Calculated properties

Formula; Method; Remark; Result
amorphous Al–Si–B–O (23.2 at.% Al, 9.5 at.% Si, 5.3 at.% B and 61.9 at.% O); r2SCAN with HSE06's shift; a learned potential made the glass; "computed Tauc-plot optical bandgap 6.17 eV; index of refraction (n) for 633 nm light 1.600"
amorphous Si–Ba–O–N (38.9 at.% Si, 2.9 at.% Ba, 13.4 at.% O and 44.8 at.% N); r2SCAN meta-GGA; a learned potential made the glass; zero-frequency dielectric constant 8.39
amorphous GeAsTeSe (atomic ratio Ge:As:Te:Se = 22:23:42:13); r2SCAN+rVV10; a learned potential made the glass; "mass density ρm 5.096 g/cc; E-modulus 20.7 GPa; average coordination number 2.69; average bond length d_avg 2.576 Å; E_form 0.0284 eV atom⁻¹"
amorphous GeAsSbTe (atomic ratio Ge:As:Sb:Te = 37:15:13:35); r2SCAN with HSE06's shift; "a learned potential made the glass; this method failed a lab check: Tauc gap, between like materials"; computed Tauc-plot optical bandgap 0.441 eV